DFT results

r²SCAN+rVV10 gives La2 Mg1 Te5 Y1 [Cmc2₁, orthorhombic] a cell volume per atom of 31.6 Å³/atom.
r²SCAN+U predicts that F7 Mn6 O5 [P1, triclinic] has a cell volume per atom of 11.5 Å³/atom.